HSE06 hybrid DFT predicts that the Al–Hf complex (Al(Ge)–Hf(Ge)) in hexagonal germanium oxide (charge 0, spin 1/2, about C1 symmetry, nucleus: Ge with 4 O at 1.73 to 1.75 Å, 3.62 Å from the atom with the most spin) (remark: HSE06, which gave the structure, may spread the hole too far; the isotropic part lacks core polarization) has a principal ⁷³Ge hyperfine value (smallest in size) of 7.01 MHz, a principal ⁷³Ge hyperfine value (middle in size) of 7.28 MHz and a principal ⁷³Ge hyperfine value (largest in size) of 7.41 MHz.

HSE06 hybrid DFT predicts that the B–S complex (B(Ge)–S(Ge)) in germanium-I (at the measured lattice, charge 0, spin 1/2, about Cs symmetry, nucleus: Ge with 3 Ge at 2.42 to 2.43 Å, with the most spin) (remark: the isotropic part lacks core polarization) has a principal ⁷³Ge hyperfine value (smallest in size) of -160 MHz, a principal ⁷³Ge hyperfine value (middle in size) of -161 MHz and a principal ⁷³Ge hyperfine value (largest in size) of -227 MHz.

HSE06 hybrid DFT predicts that the P–P complex (P(Ge)–P(Si)) in zinc-blende Si0.5Ge0.5 (an ordered alloy, charge +1, spin 1/2, about C3v symmetry, nucleus: Ge with 1 P at 2.38 Å and 3 Si at 2.39 to 2.41 Å, 2.38 Å from the atom with the most spin, mean of 3 alike) (remark: the isotropic part lacks core polarization) has a principal ⁷³Ge hyperfine value (smallest in size) of -0.31 MHz, a principal ⁷³Ge hyperfine value (middle in size) of 1.84 MHz and a principal ⁷³Ge hyperfine value (largest in size) of 2.22 MHz.